Computed values

AuCu$_{2}$Sn$_{3}$ (P-3m1), neutral Sn-site vacancy (VSn) (site 1 of 3), 36-atom supercell | r²SCAN | DOS near E$_{F}$ (about ±0.4 eV): 0.342 states/eV per atom
Y4SiSe3 (I4/mmm) | GGA-PBEsol | DOS near E$_{F}$ (about ±0.4 eV): 0.342 states/eV per atom
Zr$_{5}$TaCoGa$_{2}$ (Cm), closely spaced dopants | r²SCAN | DOS near E$_{F}$ (about ±0.4 eV): 0.912 states/eV per atom | pair interaction energy (negative = attractive): 0.362 eV
MnFe (P-6m2) | HSE12s | DOS near E$_{F}$ (about ±0.4 eV): 0.851 states/eV per atom
LaZnSi (P63/mmc) | SG4 | DOS near E$_{F}$ (about ±0.4 eV): 0.624 states/eV per atom
ZnInSn (F-43m), Al substituting for Zn, 1 in 8 | r²SCAN | DOS near E$_{F}$ (about ±0.4 eV): 0.428 states/eV per atom
TiCuAl2 (R-3m), Ni substituting for Cu (next to 6 Cu and 6 Ti), 1 in 8 | GGA-PBEsol (remark: doubtful: the average over energy may be far from the value at the Fermi level itself, and can even change the other way) | DOS near E$_{F}$ (about ±0.4 eV): 0.727 states/eV per atom
TiMoN (P4/nmm) | SCAN+rVV10 | DOS near E$_{F}$ (about ±0.4 eV): 0.529 states/eV per atom
TaRuCu (I4mm), Mn-for-Ru substitution (MnRu), 1 out of 9 | HSE | DOS near E$_{F}$ (about ±0.4 eV): 0.137 states/eV per atom
ScCu4ZnAl2 (P4/mmm), neutral Cu-on-Sc antisite, 32-atom cell | r²SCAN | DOS near E$_{F}$ (about ±0.4 eV): 0.332 states/eV per atom
Ti$_{2}$Si$_{2}$MoC$_{5}$ (P3m1), Mg-for-Ti substitution (MgTi) (site 1 of 2), 1 out of 8 | WC | DOS near E$_{F}$ (about ±0.4 eV): 0.273 states/eV per atom
AuNi5Te8 (I-4m2) | LAK | DOS near E$_{F}$ (about ±0.4 eV): 0.573 states/eV per atom
CuPd$_{7}$Ag$_{10}$ (P1), far configuration | optB88-vdW | DOS near E$_{F}$ (about ±0.4 eV): 0.372 states/eV per atom
In$_{7}$AsSb$_{6}$ (Cm) | HSE | DOS near E$_{F}$ (about ±0.4 eV): 0.055 states/eV per atom
CuPtF$_{6}$ (R-3), vanadium-for-Pt substitution, 1 out of 4 | r²SCAN | DOS near E$_{F}$ (about ±0.4 eV): 0.328 states/eV per atom | spin polarisation of the electronic states near the Fermi level: -88.22 % | total magnetic moment per cell: 3 μ_B | largest local magnetic moment (spin contribution): 0.713 μ_B
Rb$_{2}$AgBr$_{3}$Cl (Amm2) | rev-vdW-DF2 | DOS near E$_{F}$ (about ±0.4 eV): 0.337 states/eV per atom
HfTi$_{4}$NbN$_{6}$ (P4mm), vanadium-for-Hf substitution, 1 out of 4 | GGA-PBEsol | DOS near E$_{F}$ (about ±0.4 eV): 0.425 states/eV per atom
Ti3Pt2Zn (Pmma), Hf substituting for Ti (next to 4 Pt, 4 Ti and 4 Zn), 1 in 12 | GGA-PBEsol | DOS near E$_{F}$ (about ±0.4 eV): 0.953 states/eV per atom
PdNb$_{2}$S$_{6}$ (C2/m), Cl-for-S substitution (ClS) (site 1 of 3), doped with 16.7% chlorine | rVV10 | DOS near E$_{F}$ (about ±0.4 eV): 0.358 states/eV per atom
Si$_{2}$CGe (Cmm2), As-for-Ge substitution (AsGe) (site 2 of 2), doped with 12.5% arsenic | LDA | DOS near E$_{F}$ (about ±0.4 eV): 0.092 states/eV per atom
Ca$_{4}$In$_{2}$O (I4$_{1}$/amd), Sr-for-Ca substitution (SrCa) (13-fold site), 1 out of 16 | GGA-PBEsol | DOS near E$_{F}$ (about ±0.4 eV): 0.332 states/eV per atom
NbWS$_{3}$Te (Pm), neutral Te antisite on the W site (TeW), 36-atom supercell | r2SCAN-L | DOS near E$_{F}$ (about ±0.4 eV): 0.422 states/eV per atom
AgAl (P3m1), Zn substituting for Al (site 1 of 3), 8.33% Zn | HSEsol | DOS near E$_{F}$ (about ±0.4 eV): 0.261 states/eV per atom
La$_{2}$Ag$_{3}$InAl$_{4}$ (P-4m2) | r2SCAN+rVV10+SOC | DOS near E$_{F}$ (about ±0.4 eV): 0.426 states/eV per atom
AuAg$_{4}$In$_{7}$ (Amm2), neutral Au antisite on the In site (AuIn) (10-fold site), 24-atom supercell | r2SCAN+rVV10 | DOS near E$_{F}$ (about ±0.4 eV): 0.353 states/eV per atom
Mo$_{8}$P$_{5}$ (Pm), Sb-for-P substitution (SbP) (site 3 of 5), 1 out of 10 | GAM | DOS near E$_{F}$ (about ±0.4 eV): 0.638 states/eV per atom
Ca$_{2}$IrPt$_{3}$Al$_{4}$ (C222), Sn-for-Al substitution (SnAl) (site 1 of 3), 1 out of 12 | SOGGA11 | DOS near E$_{F}$ (about ±0.4 eV): 0.406 states/eV per atom
LuPtAs (P6$_{3}$/mmc), Al-for-Pt substitution (AlPt), 1 out of 12 | r²SCAN | DOS near E$_{F}$ (about ±0.4 eV): 0.244 states/eV per atom
Ga$_{3}$PSb$_{2}$ (P3m1), neutral Sb-site vacancy (VSb) (site 2 of 2), 24-atom supercell | LDA | DOS near E$_{F}$ (about ±0.4 eV): 0.170 states/eV per atom
IrRh$_{4}$Al$_{5}$ (P4/mmm), neutral Rh-site vacancy (VRh) (site 1 of 2), 40-atom supercell | r2SCAN+SOC | DOS near E$_{F}$ (about ±0.4 eV): 0.258 states/eV per atom
Sc$_{2}$VAlO$_{6}$ (R3) | GGA-PBEsol | DOS near E$_{F}$ (about ±0.4 eV): 0.376 states/eV per atom | spin polarisation of the electronic states near the Fermi level: 99.98 % | shear modulus (VRH average): 79.64 GPa | Young's modulus (Voigt–Reuss–Hill average): 210.8 GPa | C$_{11}$: 344.3 GPa | C$_{12}$: 184.5 GPa
IrAl$_{6}$Si$_{2}$ (P31m), Ru-for-Ir substitution (RuIr), 1 out of 6 | WC (remark: doubtful) | DOS near E$_{F}$ (about ±0.4 eV): 0.267 states/eV per atom